Simulation summary

At the Boltzmann equation in PBEsol level, Al5Sc3O12 in Ia-3d (temperature: 300) shows a PBEsol-BTE average phonon linewidth normalized by frequency at room temperature of 3.02 %.